DFT results

| Crystal | Symmetry | measured | Method | Remark | Energy of formation [eV per atom] |
|---|---|---|---|---|---|
| RbScRu2O6 | I-42m | - | WC | - | -1.69 |
| YLiOTe | No. 156 | - | PBE | - | -1.88 |
| InGa5As5Sb | No. 156 | - | r2SCAN | - | -0.36 |
| Ga6P3As2Sb | No. 1 | - | PBEsol+D3 | - | -0.30 |
| RbInTe2 | No. 140 | - | PBE | doubtful: it includes the strain energy of another functional's geometry | -0.71 |
| Na3Li2Cl5 | No. 12 | - | r2SCAN | doubtful: it includes the strain energy of another functional's geometry | -2.06 |
| In4GaAlP6 | No. 8 | - | PBE | doubtful: it includes the strain energy of another functional's geometry | -0.32 |
| YScSi2O7 | No. 12 | - | revTPSS | doubtful: it includes the strain energy of another functional's geometry | -3.24 |
| Sn2NbTiO6 | No. 107 | - | SevenNet-0 (machine-learned potential) | doubtful: it relaxed to a cell whose proportions differ from the given one's by over 8% | -2.15 |
| Au3Ga | Pm-3m | - | SCAN | - | -0.03 |
| HfZrNiAl | F-43m | - | PET-OMat-S (machine-learned potential) | - | 0.02 |
| HfZrH4 | No. 227 | - | TPSS | doubtful: it includes the strain energy of another functional's geometry | -0.58 |
| Zr3Si2 | No. 127 | formation enthalpy = -385 kJ/mol, or -0.798 eV/atom (298 K) | PBE | - | -0.91 |
| 3R-MoSSe | No. 160 | - | r2SCAN+rVV10 | doubtful: it includes the strain energy of another functional's geometry | -0.89 |
| Ag2CuSn | No. 156 | - | PBEsol | - | 0.15 |
| In3GaSe2S2 | No. 156 | - | PBE+D3(BJ) | - | -0.54 |